Calculated properties

We ran DFT-r2SCAN on Sr$_3$Ca$_2$Pt$_4$Zn$_2$P$_6$ (P$\bar{3}$m1) and found that its min. plasma freq. over all directions is 0.10 eV, its maximum directional plasma frequency ω$_p$,max is 5.39 eV, its resistivity–mean free path product is 20.8 10⁻¹⁶ Ω m², its (ρλ)_min (best transport axis) is 13.9 10⁻¹⁶ Ω m², its root-mean-square Fermi speed ⟨v_F²⟩^(1/2) is 6.85 10⁵ m/s and its intermediate-to-minimum plasma frequency ratio is 18.0.
When Sc$_7$Ni$_2$Ga (P4$_2$/nmc) is calculated with DFT-r2SCAN, the min. plasma freq. over all directions is 0.61 eV, the maximum directional plasma frequency ω$_p$,max is 0.92 eV, the electron velocity at the Fermi level is 0.83 10⁵ m/s, the resistivity–mean free path product is 65.5 10⁻¹⁶ Ω m², the (ρλ)_min (best transport axis) is 56.0 10⁻¹⁶ Ω m² and the product of bulk resistivity and mean free path along the least favourable axis is 98.7 10⁻¹⁶ Ω m².
When TaNbN$_2$ (P$\bar{6}$) is calculated with DFT-r2SCAN, the min. plasma freq. over all directions is 2.91 eV, the maximum directional plasma frequency ω$_p$,max is 3.10 eV, the resistivity–mean free path product is 39.0 10⁻¹⁶ Ω m², the (ρλ)_min (best transport axis) is 37.4 10⁻¹⁶ Ω m², the product of bulk resistivity and mean free path along the least favourable axis is 39.9 10⁻¹⁶ Ω m² and the root-mean-square Fermi speed ⟨v_F²⟩^(1/2) is 6.66 10⁵ m/s.
When FeCo2Si6 (P-3m1) is calculated with DFT-r2SCAN, the min. plasma freq. over all directions is 4.26 eV, the maximum directional plasma frequency ω$_p$,max is 4.78 eV, the ω$_p$,a is 4.78 eV, the ω$_p$,b is 4.78 eV, the intraband plasma frequency for c-axis polarisation is 4.26 eV and the root-mean-square Fermi speed ⟨v_F²⟩^(1/2) is 4.75 10⁵ m/s.